- Y₃PtAl₃Sn₂ intermetallic [P6̄2m]: MS-B86bl V/N 22.0 Å^3/atom
- yttrium indium nitride Y₂InN [R3̄m]: DFT-PBEsol θD^el 343.8 K
- Ba₃Se₂Te [P3̄m1]: SOGGA lowest optical phonon frequency at Γ (imaginary shown as negative) 59.71 cm-1
- rubidium lithium cadmium oxide RbLiCd₃O₄ [Cm]: DFT-r2SCAN (remark: doubtful: two programs disagree under PBEsol) hole eff. mass (directional harmonic avg.) 0.940 m₀
- Ag₂SnSe₂Te [Cmc2₁]: DFT-r2SCAN lattice parameter a 12.89 angstrom, unit-cell edge length b 7.613 angstrom, unit-cell edge length c 7.279 angstrom, mass density 5.765 g/cc, avg. NN distance rNN 2.613 angstrom
- Ag₂Cu₃Zn intermetallic [P4/mmm]: r2SCAN+rVV10 calculated band-gap energy 0.00 eV
- Rb₂HfIBr₅ [I4mm]: DFT-r2SCAN V/N 36.3 Å^3/atom
- Cu2GaBSe4 [I-4]: DFT-PBEsol (remark: doubtful) ε∞ (isotropic average) 10.70, long-wavelength refractive index n∞ averaged over polarisation directions 3.270